Calculations on adsorbed CCHCO on Ru(101̄5) with rev-vdW-DF2 yield a minimum adsorbate–surface C–Ru distance of 2.01 angstrom, a minimum adsorbate–surface O–Ru distance of 2.18 angstrom, a C–C bond length in the adsorbate of 1.44 angstrom, an intra-adsorbate C–H bond length of 1.10 angstrom and an intra-adsorbate C–O bond length of 1.34 angstrom.

Calculations on the reaction O(surface) + F2(g) → 2 F(surface) + 1/2 O2(g) on MgO(111) (fluorinated, initial bridging F: 13.1 nm⁻², O replaced: 3.3 nm⁻², 2 F added per O removed) (0.92 nm² supercell) with HSE06//r2SCAN+rVV10 (remark: not checked against measurements; a rebuilt layer, which a real surface needn't reach) yield a cumulative average reaction energy up to this coverage, starting from zero of -4.51 eV.

Calculations on w-AlN:Y with Y at 33.3% of cation sites ((0001)-oriented film at -1% biaxial strain, single Al₃₂Y₁₆N₄₈ special quasirandom structure) with r2SCAN (remark: not checked against measurements) yield an a lattice parameter of 3.317 angstrom and a c-axis lattice parameter of 5.236 angstrom.

With r2SCAN+rVV10, we obtain for ZnEt2 adsorbed on bare bixbyite In2O3(111) (coverage 0.56 per nm², reacted: split into ZnC2H5 (on O) and C2H5 (on O), 1 Zn-C bond opened) (remark: not checked against measurements; electrons probably enter the slab's conduction band, so it's sensitive to the cell and method; other products may be lower) an energy of reactive adsorption from the gas phase, negative for exothermic adsorption of -2.58 eV.

With r2SCAN+rVV10, we obtain for the reaction SiH2Cl2(g) → SiH2Cl* + Cl* (dissociative adsorption) at the two atoms of one dimer (bare Si and bare Si) on H-precovered Si(001)-(2×1), reaction site excepted, with one C atom as the nearest non-bonded top-layer neighbour of like type (2.36 nm² supercell) a Si-Si bond length of the newly formed bond in the product of 2.33 angstrom and a new Cl-Si bond length in the product of 2.09 angstrom.

Calculations on the initial uptake of MoCl5 after the inhibitor 2,2,6,6-tetramethyl-3,5-heptanedione (enol) (100 Pa; a full layer wherever it stays) on bare Mo(110) vs. a-SiO₂ (4.1 OH/nm²) (precursor partial pressure 10 Pa) with transition-state theory on rev-vdW-DF2//r2SCAN+rVV10 (no better than guessing on published processes) (remark: this method missed its lab check on sticking probabilities; first steps on ideal surfaces, not a film's selectivity; one patch of a glass that a learned potential made; the slab has a lower form; this approach missed its lab check on selectivity; uptake on Mo(110) may be too high; uptake on SiO2 may be too low) yield a base-10 logarithm of the uptake rate on Mo(110) relative to SiO₂ at 250 °C of 2.0, a base-10 logarithm of the uptake rate on Mo(110) relative to SiO₂ at 400 °C of 2.5 and a base-10 logarithm of the uptake rate on Mo(110) relative to SiO₂ at 550 °C of 2.8.

Calculations on an isolated pair of neutral Zn and Ba atoms (lowest electronic state found, head-on collision, by centre-of-mass energy) with scalar-relativistic CCSD(T) (remark: not checked against measurements) yield a turning-point distance for a collision energy of 1000 eV of 0.652 angstrom and a turning-point distance for a collision energy of 3000 eV of 0.4634 angstrom.

Calculations on the surface reaction AlH(ads) → Al(ads) + H(ads) on Al/Sc-terminated Al₃Sc(111) with rev-vdW-DF2 yield an aluminum-hydrogen distance in the activated complex (bond being broken) of 2.21 angstrom, a ν_imag of the transition state (magnitude, slab frozen) of 389 cm^-1, a q_ads(TS), net Bader charge of -0.62 e and a zero-point vibrational energy correction to the forward reaction barrier of -0.04 eV.

Calculations on the loss of one Ag atom from Ag(NH₃) to give NH₃ in the gas phase with r2SCAN-D4//ωB97X-D3(BJ) (remark: not checked against measurements) yield a bond cleavage energy at 0 K of 0.32 eV.

With HSE06 on r2SCAN+rVV10 geometries, we obtain for zb-GaN:Sc with Sc on 37.5% of cation sites (σ = 0, single SQS configuration, Ga₃₀Sc₁₈N₄₈) (remark: not checked against measurements) a total energy relative to the wurtzite structure of 70.1 meV per formula unit.

Calculations on the reaction Ir(MeCp)(chd)* + O* → Ir(chd)* + cyclo[C(CH3)(O)CHCHCHCH]* on Ir(211) (chd: 1,3-cyclohexadiene) with RPBE//rev-vdW-DF2 (remark: this method puts whole depositions too far uphill) yield a surface reaction energy ΔE, each adsorbate in its own cell of -0.68 eV.

Calculations on the gas-phase ion-pair formation e⁻ + SiH3(CH2Ph) → SiH2(CH2Ph)⁺ (rearranged) + H⁻ + e⁻ with ωB97M-V//ωB97X-D3(BJ) (remark: not checked against measurements) yield a thermodynamic threshold energy at 0 K of 9.44 eV.